Simulation summary

[DFT-PBE] Bi2Na2SO3 (space group Imm2) (remark: doubtful: the cell and its end members may not have kept one structure): E_mix (ref. NaBiS2 and NaBiO2, both I41/amd) = 65.95 meV/atom